Calculations on NaI (Fm-3m) with GLLB-SC yield a conduction-band effective mass of 0.31 m0.
With DFT (PBE), we obtain for CrLiAsI (P3m1) a net magnetic moment μ of 0.75 μB per atom.
With DFT (PBEsol), we obtain for Zn6HgCdS8 (P3m1) a calculated band gap Eg of 0.82 eV.
With DFT (PBE), we obtain for ZnMgO2 (R3m) (-1.2% strain applied along the [11-20] axis) an a-axis length of 3.275 Å, a c-axis length of 15.94 Å, a density ρ of 4.131 g/cc, a mean nearest-neighbour (NN) spacing of 1.988 Å, a minimum first-shell distance around Zn of 2.000 Å and a maximum distance from Zn to its first-shell neighbors of 2.011 Å.
Calculations on MnP-type FeP (biaxially strained by +2% in the (001) plane) with DFT (r2SCAN) (remark: not the ground state) yield a net magnetic moment μ of 0.26 μB per atom.
Calculations on Ti2LaNaO6 (P4/mmm) with DFT (PBE) yield a calculated band gap Eg of 1.93 eV.
With DFT (LDA), we obtain for ZnMnCa (P4/nmm) a cell volume per atom of 19.5 Å³ per atom.
Calculations on B8 BeTe with DFT (PBEsol) yield a density ρ of 6.066 g/cc, a mean nearest-neighbour (NN) spacing of 2.655 Å, an a-axis length of 3.809 Å, a c-axis length of 5.952 Å and a minimum distance from Be to any other atom of 2.655 Å. Measurements on BeTe (F-43m) find a density of 5.09 g/cm³.
With DFT (LDA), we obtain for V4ZnCdO8 (F-43m) a net magnetic moment μ of 0.14 μB per atom.
Calculations on Co4GeSn (P-6m2) (at 7.5 GPa) with WC yield a calculated band gap Eg of 0.00 eV.
With DFT (PBE), we obtain for Al6P5N (P31m) (biaxially strained by -1.2% in the (0001) plane) a cell volume per atom of 18.6 Å³ per atom.
With rSCAN, we obtain for Bi2CoO6 (P42/mnm) (at the lattice parameters of CoSb2O6) a D(E) averaged from about 0.4 eV below to about 0.4 eV above EF of 0.204 states/eV per atom.
Calculations on Co4GaGe3 (R3) (+2% biaxial strain in the (11-20) plane) with CHGNet 0.3.0 (machine-learned potential) yield a strain energy per atom of 5.060 meV/atom and a direction-averaged in-plane stress σip (positive for tension) of 3.121 GPa.
Calculations on MoZrS4 (P-6m2) (+0.8% strain applied along the [0001] axis) with PBE+D3(BJ) (remark: doubtful) yield a D(E) averaged from about 0.2 eV below to about 0.2 eV above EF of 0.166 states/eV per atom.
Calculations on CdZnTe2 (R3m) with MACE-MPA-0 (machine-learned potential) yield a cell volume per atom of 33.2 Å³ per atom.
Calculations on MoZrLi2O6 (R3) (7.5 GPa) with DFT (PBE) (remark: doubtful) yield a conduction-band effective mass of 1.47 m0.